{"compound": "non-crystalline HfAl2O5", "system": "one H2 molecule, one amorphous cell, at the diffusion path's bottleneck, nearest atom 1.61 Å from its center in the gas-free matrix, minimum penetrant–matrix distance H–O 1.74 Å", "method": "r²SCAN+rVV10", "remark": "a learned potential made the glass; bonds of the glass change; for the intact gas, which may also react with the glass; one of the path's saddles is unconfirmed, so the barrier may be too low", "length of the hop over the barrier [Å]": 0.8, "largest net move of an atom of the glass in the hop over the barrier [Å]": 1.3, "barrier of that single hop from its shallower side (at coarser settings) [eV]": 0.11, "barrier of that single hop from its deeper side (at coarser settings) [eV]": 0.90}
{"compound": "reconstructed OH-terminated amorphous InGaZnO4 after substitution of OH by F at an areal density of 1.7 nm⁻²", "system": "recoil ejection of F from the surface, T = 0 K, cell area A = 1.16 nm², outward recoil ⊥ surface, F bound to 1 surface In, height −0.55 Å relative to the topmost atom", "method": "PBEsol on r²SCAN geometries", "remark": "not checked against measurements; a learned potential made the glass", "frozen-atom removal energy (to take neutral F far away with every atom frozen) [eV]": 5.25}
{"compound": "non-crystalline In-Ga oxide of metal composition In:Ga = 1:2", "system": "In atom (bonded to 5 O; 2.50 Å from the defect) at interstitial H (charge -1; as H on metal; nearest metals Ga at 1.6 Å, In at 2.5 Å, Ga at 2.7 Å, Ga at 2.8 Å and In at 3.5 Å)", "method": "LAK on r²SCAN geometries", "remark": "such values missed their lab check, which had only other elements; a learned potential made the glass; usually not the lowest form at this charge; includes a lasting rearrangement of the glass", "quadrupole coupling C_Q of ¹¹⁵In [MHz]": 261}
{"compound": "monoclinic Al7BN8", "space_group": "Cm, monoclinic", "system": "interstitial Cr atom, ordered alloy, chemical potentials referenced to the elemental phases", "method": "HSE", "remark": "a lower state may be missing; a hybrid suits this metal reservoir poorly; not checked against measurements", "formation energy with Fermi level in mid gap [eV]": 3.19, "most stable charge with Fermi level in mid gap [e]": 1, "formation energy with Fermi level at valence band top (charge +3) [eV]": -3.54, "formation energy with Fermi level at valence band top (charge +1) [eV]": 0.67, "formation energy with Fermi level at valence band top (charge 0) [eV]": 3.88, "formation energy with Fermi level at valence band top (charge -1) [eV]": 7.47}
{"compound": "Si_C near the nitrided SiO2/4H-SiC(11-20) interface", "system": "on the 4H-SiC side, 3.8 Å from interface 2, site with 4 Si nearest neighbors", "method": "HSE", "remark": "one site in one model", "net spin moment (charge state +1) [μB]": 1, "length of the Si atom's shortest bond, to Si (charge state +1) [Å]": 2.169, "intrinsic atomic orbital (IAO) charge of the Si atom (charge state +1) [e]": -0.10, "largest Hirshfeld spin of one atom, on Si (charge state +1) [μB]": 0.25}
{"compound": "normal-density amorphous SiO2 generated by bond switching", "system": "reaction Si-O + H2 → Si-H + H-O of one molecule with one Si-O bond, single site chosen for a low-energy product: bond length 1.64 Å, Si under attack with 4 O neighbors, departing O with 2 Si neighbors and a bond angle of 143°", "method": "rev-vdW-DF2 on r²SCAN+rVV10 geometries", "remark": "the same calculation in r2SCAN+rVV10 missed its lab check on reaction energies; the glass is a bond-switching model", "reaction energy (from the free gas and the empty glass, negative if favourable) [eV]": 0.32}
{"compound": "O/Au(111) with 4.6 O atoms nm⁻² adsorbed on the originally clean surface", "system": "0.87 nm² supercell", "method": "r²SCAN+rVV10", "remark": "a rebuilt layer, which a real surface needn't reach", "number of broken back bonds in the cell": 3}
{"compound": "bixbyite In2O3", "system": "vacant In site neighboring a Mg-on-In substitution, 6-fold O-coordinated In site (mean distance 2.18 Å) and 6-fold O-coordinated In site (mean distance 2.19 Å), total magnetic moment 2 μB for q = 0 and 1 μB for q = -1", "method": "HSE", "remark": "one vibration describes it poorly; from an extrapolated curve; such values missed their lab check", "Huang Rhys factor (charge -1, from the geometry of charge 0)": 60}
{"compound": "monoclinic HfO2", "system": "Si-on-Hf substitution neighboring a La-on-Hf substitution, charge -1, C1 symmetry, local vibrational mode: the highest of 3, mainly a stretch of O-Si", "method": "r²SCAN", "remark": "the structure may be metastable in r2SCAN", "share of the mode's kinetic energy (on an O 1.63 Å from the defect's Si)": 0.74, "share of the mode's kinetic energy (on the defect's Si)": 0.16, "share of the mode's kinetic energy (on an O 1.67 Å from the defect's Si)": 0.04}
{"compound": "H-capped Si(111) (one H per first-layer Si) functionalized with 7.8 I per nm² by displacement of H", "system": "recoil ejection of I from the surface, outermost I atom with 1 I-Si bond to the surface, recoil along the outward surface normal, 1.15 nm² cell, 0 K", "method": "RPBE on r²SCAN geometries", "remark": "the same calculation in r2SCAN missed its lab check on differences between elements' cohesive energies", "frozen-atom removal energy (to take neutral I far away with every atom frozen) [eV]": 1.81}
{"compound": "ligand redistribution TaH2I3(g) + AlH3(g) → TaH3I2(g) + AlH2I(g)", "method": "PW6B95-D3(BJ)//ωB97X-D3(BJ)", "remark": "not checked against measurements", "reaction enthalpy at 298 K [kJ/mol]": 10.4}
{"compound": "a single Ge adatom on diamond(111), with one H on each top C atom", "method": "rev-vdW-DF2", "remark": "not checked against measurements", "adsorption energy from the free atom (negative if bound) [eV]": -0.476}